[r²SCAN with half a core hole] amorphous InGaZnO4, O atom (neighbours Zn at 1.91 Å (which has 4 O), Zn at 1.96 Å (5 O), Zn at 1.99 Å (5 O), Zn at 2.07 Å (4 O)), defect-free, melt-quenched sample 6, broadened by 1 eV, energy scale aligned to the experimental peak of ZnO (remark: such values missed their lab check; a learned potential made the glass): rising-edge energy at 0.25 Mb in the O K-edge absorption spectrum = 531.91 eV, E_centroid (O K-edge XAS, 528–548 eV) = 538.96 eV, 1st peak energy in O K-XANES (of 3 peaks) = 535.2 eV, O K-edge NEXAFS peak energy (2nd peak out of 3) = 539.9 eV, energy of the 3rd of 3 absorption maxima at the oxygen K edge = 542.0 eV